| Formula | Case | Theory | Adsorbate net charge from Bader analysis [e] | Adsorption-induced work function change [eV] |
|---|---|---|---|---|
| NMe3 adsorbed on bare Ru(0001) | coverage 0.99 per nm², intact | r²SCAN+rVV10 | 0.07 | -1.23 |